{"compound": "InGa₂Al₂As₅", "space_group": "I-4m2", "method": "TASK", "average electron effective mass [m0]": 0.12}